Computed values

| Crystal | Space group | Method | Lattice thermal conductivity along a at 300 K by the Boltzmann equation in r2SCAN [W/(m K)] | Lattice thermal conductivity along b at 300 K by the Boltzmann equation in r2SCAN [W/(m K)] | Lattice thermal conductivity along c at 300 K by the Boltzmann equation in r2SCAN [W/(m K)] | Free path beyond which half of the heat is carried at 300 K by the Boltzmann equation in r2SCAN [nm] | Mean lattice thermal conductivity with one isotope of each element at 300 K by the Boltzmann equation in r2SCAN [W/(m K)] | Share of the heat-carrying phonons' scattering that is by four-phonon collisions at 300 K by the Boltzmann equation in r2SCAN [%] | experiment |
|---|---|---|---|---|---|---|---|---|---|
| zinc-blende GaSb | F-43m | DFT-r2SCAN | 37.98 | 37.98 | 37.98 | 660.0 | 38.84 | 18.6 | thermal conductivity 0.33 W/(cm K) (zincblende), thermal conductivity 0.35 W/(cm K) (cubic, 298 K) |